[DFT-PBEsol] FeGe2Nb(100) surface (P4/nmm), 3.6 Å thick film: total magnetic moment per atom = 0.3 μB per atom
[PET-MAD-S 1.6 (machine-learned potential)] YRhBi2 (P4/nmm), (100) surface, 11.3 Å film: surface formation energy = 0.7 J/m2
[DFT-PBEsol] Ni3PtSc4 (R-3m): N(E) within ~0.2 eV of E_F = 0.665 states/eV per atom, Voigt–Reuss–Hill shear modulus = 48.90 GPa, polycrystalline Young's modulus (Hill) = 130.0 GPa, C11 = 195.1 GPa, C12 = 96.98 GPa, C13 = 89.57 GPa
[r2SCAN+D3(BJ)] Cd3Hg2Te5 (Imm2), (100) surface, 4.6 Å film: electron affinity (EA) = 3.4 eV
[rev-vdW-DF2] BaCa2Sn(001) surface (Cmcm), 18.0 Å thick film: work function φ = 2.6 eV
[DFT-r2SCAN] Co12MoTaTi2 (Fmm2) (remark: doubtful): total magnetic moment per atom = 0.9 μB per atom
[DFT-PBEsol] Ga4O7Sr (C2/c): calculated widest DOS gap near the Fermi level E_F = 2.575 eV, calculated E_gap (HOMO-LUMO) = 2.575 eV
[DFT-r2SCAN] InGa3N4 (Pmm2): lattice parameter a = 3.256 Å, cell parameter along the b axis = 6.553 Å, lattice parameter c = 4.622 Å
[r2SCAN+rVV10] Fe4MnNi15 (P4/mmm), Mo_Fe (site 1 of 2), 12.5% Mo doping: N(E) within ~0.4 eV of E_F = 0.605 states/eV per atom, spin polarisation in the vicinity of the Fermi level = -38.33 %, net magnetic moment of the simulation cell (spin only) = 49.55 Bohr magnetons, maximum site-projected spin moment = 3.727 Bohr magnetons
[DFT-r2SCAN] Sn3TeSe3 (P21/m), neutral Se-on-Te antisite, 28-atom cell, from the pure elements: defect formation enthalpy ΔH_f = -0.4 eV
[r2SCAN+D4] wurtzite cadmium(II) selenide(10-10) surface, 11.2 Å thick film (remark: doubtful: it includes the strain energy of another functional's geometry): surface formation energy = 0.4 J/m2
[OFR2] HfNi2Si2 (I4/mmm), Cd_Hf, 1-in-5 replacement: N(E) within ~0.4 eV of E_F = 0.519 states/eV per atom
[DFT-r2SCAN] Y2Pd2Cu3 (C2/m), (110) surface, 7.7 Å film: surface formation energy = 1.5 J/m2
[DFT (LDA)] hexagonal lanthanum oxysulphide(11-20) surface, 4.0 Å thick film: electron affinity (EA) = 2.1 eV
[DFT-r2SCAN] AlAsGa4P4 (I-4m2), Ga_i^{0}, vs. pure elements, 50 atoms/cell: defect formation enthalpy ΔH_f = 4.0 eV
[WC] CdCu2GeSTe3 (Cm) (remark: doubtful: the gap is so narrow that the bands may be crossed or inverted): calculated band-gap energy = 0.0 eV
[DFT-HSE06] Ti2RuZn (P4/mmm), Al substituting for Zn, 1 in 8: substitution energy = -0.4 eV
[DFT-r2SCAN] F4InK3 (R3m): conduction-band effective mass = 0.74 m0
[DFT-HSE06] Si2CSn (Fmm2), (100) surface, 12.8 Å film (remark: doubtful: it includes the strain energy of another functional's geometry): surface formation energy = 1.0 J/m2
[DFT-r2SCAN] Zn4STe3 (I-42m): lattice parameter a = 5.937 Å, lattice parameter c = 11.82 Å
[DFT-HSE06] SnPt2Se6, Pb substituting for Sn in a sheet, 1 in 4: ionization potential = 6.3 eV
[PET-OMAD-S (machine-learned potential)] MgPt3SiZn (R3m): V/N = 16 Å^3/atom
[DFT (LDA)] C16N8H48BrCl3 (P1): conduction-band effective mass = 1.26 m0
[DFT-r2SCAN] SiTi2(11-20) surface (P6_3/mmc), 8.8 Å thick film: surface formation energy = 2.0 J/m2
[HISS] As2S2Se (P21/c), sheet, 2 layers: conduction-band effective mass = 0.92 m0
[DFT-r2SCAN] LaNi4Si2(101) surface (I4/mcm), 12.8 Å thick film: calculated band-gap energy = 0.0 eV
[DFT-r2SCAN] HfGe4SiN8 (R3m), neutral Ge vacancy (6-fold site), 28-atom cell, from the pure elements (remark: doubtful: it includes the strain energy of another functional's geometry): defect formation enthalpy ΔH_f = 6.4 eV
[DFT-HSE06] AlGaNP (P-4m2), Sn_Al, 1-in-8 replacement: N(E) within ~0.4 eV of E_F = 0.056 states/eV per atom
[DFT-r2SCAN] MnRuCoSn (F-43m), (110) surface, 8.6 Å film: N(E) within ~0.2 eV of E_F = 0.589 states/eV per atom, spin polarisation in the vicinity of the Fermi level = 25.41 %, maximum site-projected spin moment = 3.930 Bohr magnetons
[DFT-r2SCAN] Mn6MoTi5 (Immm): E_f = -0.1 eV/atom
[DFT-HSE06] SnGe4Si (Pm), neutral Sn vacancy (next to 4 Ge), 24-atom cell: N(E) within ~0.4 eV of E_F = 0.119 states/eV per atom
[r2SCAN+D3(BJ)] BiInO2(10-10) surface (P6_3/mmc), 11.6 Å thick film: calculated band-gap energy = 0.0 eV